DFT results

DD-PBE0 on HSE06 geometries run on baddeleyite-type HfO2, F_O-La_Hf complex, net charge -1, electron spin 1/2, host O site with 3 bonds to Hf averaging 2.08 Å, symmetry close to C1 (remark: this charge is never the stable one) finished: total fluorine spin population = 0.01 electrons, total hafnium spin population = 0.64 electrons, total lanthanum spin population = 0.00 electrons, total oxygen spin population = 0.35 electrons
HSE06 run on ordered AlSb0.75As0.25 [No. 215], point defect Mg_i, atomically ordered alloy (remark: a further charge may be stable; a lower state may be missing; this method missed its lab check) finished: most positive stable charge = 2 e
DD-PBE0 on HSE06 geometries run on β-Ga2O3, point defect Rh_Ga, charge +1, spin 1/2, on the Ga site with 6 O at a mean 2.00 Å, about Cs symmetry, nucleus: Ga with 4 O at 1.82 to 1.90 Å, 3.34 Å from the atom with the most spin (remark: the isotropic part lacks core polarization) finished: A_iso(⁶⁹Ga) = 16.2 MHz, axial hyperfine coupling constant b of ⁶⁹Ga (with A∥ = a + 2b) = 2.72 MHz
r2SCAN ΔSCF run on amorphous In-Ga-Zn-O (In:Ga:Zn = 1:4:1), O atom (neighbours Ga at 1.90 Å (which has 4 O), Ga at 1.94 Å (5 O), Ga at 2.06 Å (5 O), Ga at 2.13 Å (5 O); 3.66 Å from the defect) at interstitial H (charge -1; as H on metal; nearest metals Ga at 1.6 Å, Ga at 1.6 Å, Ga at 2.5 Å, Ga at 3.1 Å and Ga at 3.3 Å) (remark: not checked against measurements; a learned potential made the glass; usually not the lowest form at this charge; includes a lasting rearrangement of the glass; without the cell's charged background, about 0.2 eV higher per unit of positive charge) finished: ΔBE(O 1s) relative to the O mean in the defect-free film = 0.44 eV
PBEsol run on bare silicon (001) surface with a 2×1 reconstruction, band of the antisymmetric B-H stretch of BH2 bonded to Si and Sn (one mode per cell) at the reacting site after the step BH3(g) → BH2* + H* (at the two atoms of one dimer (bare Si and bare Sn)), A_cell = 2.4 nm² (remark: the product may have lower forms) finished: harmonic frequency = 2531 cm^-1
HSE06 (relaxed in HSE06) run on Cl on O's site in amorphous In-Zn oxide (In:Zn = 1:3), at an O site originally bonded to Zn at 1.92 Å, Zn at 2.15 Å, In at 2.17 Å, In at 2.43 Å (remark: a learned potential made the glass; not checked against measurements; one site in one model; includes a lasting rearrangement of the glass) finished: Fermi level, counted upwards from the conduction band minimum, at which the ion takes two electrons and parts into a neutral O vacancy and a distant ion (charge +1) = 0.83 eV
r2SCAN+rVV10 run on bare Rh(111), Co atom (in C5H5Co; bonded to 5 C, and to 3 Rh of the surface) of the adsorbed product of the step Co(C5H5)(CO)* → Co(C5H5)* + CO* (earlier: CoCp(CO)2 dissociates at its bond to CO), coverage 1.01 per nm² (remark: may be in another magnetic state; the product may have lower forms) finished: shortest Co–C bond length = 2.07 Å, maximum Co–C bond length = 2.08 Å, min. Co-Rh bond length (to surface) = 2.38 Å, longest Co–Rh(surf) bond length = 2.42 Å, z − z(top heavy atom of the adsorbate-free surface) = 1.8 Å
ωB97M-V/SMD//B3LYP-D4 run on aqueous SiF3-NHBH2 + F⁻ reaction (Si–N cleavage, SiBN cluster model), explicit solvation by 3 further H2O, 1 mol dm⁻³ etchant, by an associative mechanism (remark: this method missed its lab check; no saddle was found, so a constrained structure stands in for it) finished: activation free energy from the separated reactants to the first transition state (Si–F bond formation) at 25 °C = 22.1 kJ mol⁻¹
HSE06 run on ZnTe [F-43m], P on Te's site next to a vacancy of Zn, in its lowest form at each charge (remark: not checked against measurements) finished: variation in defect formation energy with Fermi level at the top of the valence band, charge state -1, isotropic volume change of -1.5% = -61 meV, variation in defect formation energy with Fermi level at the top of the valence band, charge state -1, isotropic volume change of +1.5% = 43 meV, change in defect formation energy at -2% biaxial strain in the (001) plane, most favorable orientation, charge state -1, Fermi level at the VBM = -313 meV, change in defect formation energy at +2% biaxial strain in the (001) plane, most favorable orientation, charge state -1, Fermi level at the VBM = -136 meV, change in defect formation energy at -1% strain under uniaxial stress along [110] for charge state -1, most favorable orientation, Fermi level at the VBM = -126 meV, change in defect formation energy at +1% strain under uniaxial stress along [110] for charge state -1, most favorable orientation, Fermi level at the VBM = -41 meV
LAK ΔSCF on r2SCAN geometries run on amorphous In-Ga-Zn-O (In:Ga:Zn = 4:1:1), O atom (neighbours In at 2.08 Å (which has 4 O), In at 2.19 Å (5 O), In at 2.22 Å (5 O); 2.12 Å from the defect) at an O vacancy with one H 4.0 Å away (charge -1; as H on metal; the missing O was bonded to 4 In; the metals nearest to the vacant site are In at 1.7 Å, In at 1.9 Å, In at 2.0 Å, Zn at 3.7 Å and Ga at 3.8 Å) (remark: not checked against measurements; a learned potential made the glass; metals trap two of the electrons, and in HSE06 such forms are almost never as stable as charge +1; without the cell's charged background, about 0.2 eV higher per unit of positive charge) finished: ΔBE(O 1s) relative to the O mean in the defect-free film = -0.86 eV
PBEsol on r2SCAN geometries run on substitutional Sn on the Ni site in amorphous Ni50Ta50, sample mean, one value per site (remark: not checked against measurements; a learned potential made the glass; only 2 sites gave a value) finished: formation energy of the substitutional atom, bulk Sn and Ni references = 1.07 eV
ωB97M-V//ωB97X-D3(BJ) run on the gas-phase ligand exchange WH(O)F3 + BH3 → WH2(O)F2 + BH2F finished: Eckart tunnelling factor κ at 100 °C for the highest TS = 1, Eckart tunnelling factor κ at 200 °C for the highest TS = 1, Eckart tunnelling factor κ at 300 °C for the highest TS = 1, Eckart tunnelling factor κ at 400 °C for the highest TS = 1
HSE06 ΔSCF run on a-ZrO2 on a-Al2O3, O atom (bonded to 2 Al at 1.80 to 2.07 Å and 1 Zr at 2.07 Å; 3.0 Å from the defect's centre; 0.9 Å into the amorphous Al2O3 from the interface) at interstitial H (charge -1; 3.1 Å into the amorphous Al2O3 from the interface) in a stack (remark: atoms' shifts narrowly missed their lab check; one small model of the interface; includes a wider rearrangement of the stack; includes this model's interface dipole) finished: O 1s core-electron binding energy shift (ΔCEBE), zeroed at the interior average of the amorphous ZrO2 film without the defect = 0.45 eV
r2SCAN+rVV10 run on ZrO2 in space group Pca2₁ (No. 29), (011) film, +3% biaxial strain, homogeneous switching via the tetragonal phase (remark: the tetragonal structure is distorted) finished: volume per cation site (TS) = 35.24 Å³, calculated E_gap (at the transition state) = 4.6 eV
optB86b-vdW on r2SCAN geometries run on Ti2N [No. 136], niobium diffusion via vacancies, replacing titanium, with a titanium-site vacancy as its partner (remark: not checked against measurements) finished: binding energy of the solute–vacancy pair (positive values mean binding) = 0.18 eV
r2SCAN on HSE06 geometries run on β-Si3N4 [P63/m], Hg on Si's site, charge -1, spin 1/2, about Cs symmetry, nucleus: N with 2 Si at 1.66 Å and 1 Hg at 2.07 Å, 3.19 Å from the atom with the most spin (remark: in a test radical the isotropic part was over 25% off the all-electron value) finished: a_iso(¹⁴N) = 15.0 MHz, axial part b of the ¹⁴N hyperfine interaction (A∥ = a_iso + 2b) = 5.29 MHz